First-principles data

## monoclinic HfO2, hafnium-site titanium complexed with an interstitial nitrogen atom, charge +2, C1 symmetry, local vibrational mode: the 2nd highest of 2, an asymmetric O-N-O stretch
r²SCAN results
remark: its lab check passed, but had no case like this
harm. freq.: 932 cm^-1
harmonic wavenumber after ¹⁴N → ¹⁵N isotopic substitution at the defect N atom: 913 cm^-1

## wurtzite ZnO(10-10) face after fluorination to 11.9 F atoms per nm², N atom (bonded to 2 H and C, and to Zn of the surface; donating an H bond to F) of intact adsorbed aniline, at a coverage of 0.75/nm²
HSE06 ΔSCF on r2SCAN+rVV10 geometries results
remark: not checked against measurements; the surface is metastable, as it has a lower form; a bond of the surface opens
N 1s CLS vs. N bonded to 2 H and C in gaseous benzenamine: 1.99 eV

## gas-phase dissociative electron attachment e⁻ + MnEt(CO)5 → MnEt(CO)4⁻ (rearranged) + CO
r2SCAN-D4//ωB97X-D3(BJ) results
remark: not checked against measurements
thermochemical threshold at 0 K: -0.60 eV

## HfZrO4 [Cmmm], Cd on Zr's site
DD-RSH-CAM results
remark: this charge state isn't settled
nearest-neighbor Cd-O distance (charge state +2): 2.11 Å
distance of the Cd atom from the lattice site, charge +2: 0.25 Å
nearest-neighbor Cd-O distance (charge state +1): 2.08 Å
distance of the Cd atom from the lattice site, charge +1: 0.46 Å
nearest-neighbor Cd-O distance (charge state -1): 2.22 Å
distance of the Cd atom from the lattice site, charge -1: 0.12 Å